We ran PBE on ZrHfCN [R3m] ((0001) in-plane biaxial strain of +2%) and found that its electronic DOS in a window of about ±0.2 eV centered on the Fermi energy is 0.249 states/eV per atom, its average electron speed at the Fermi level is 8.181 10⁵ m/s, its E_strained − E_unstrained is 15.47 meV atom⁻¹ and its average in-plane stress (tensile positive) is 9.727 GPa.

We ran PBEsol on B4N2AsP [P1] (+2% uniaxial strain along [001], other dimensions held) and found that its electronic DOS in a window of about ±0.2 eV centered on the Fermi energy is 0.152 states/eV per atom, its E_strained − E_unstrained is 5.267 meV atom⁻¹ and its σ_uniaxial (tensile > 0) is 8.320 GPa.

We ran PBEsol on Sn₂AuNi₅ [Amm2] (at 5 GPa) and found that its electronic DOS in a window of about ±0.2 eV centered on the Fermi energy is 0.567 states/eV per atom.

We ran PBEsol on CoLa₂O₄ [I4/mmm] ((001) in-plane biaxial strain of -1.2%) and found that its electronic DOS in a window of about ±0.2 eV centered on the Fermi energy is 0.360 states/eV per atom, its near-E_F spin polarization is -69.19 %, its largest local spin magnetic moment μ_spin is 1.234 Bohr magnetons, its E_strained − E_unstrained is 3.034 meV atom⁻¹ and its average in-plane stress (tensile positive) is -3.537 GPa. Measurements on unstrained CoLa2O4 (phase not stated) find an ordered moment of 2.9 μB (single crystal, for Co, same in both magnetic phases, not corrected for zero-point reduction, neutron diffraction).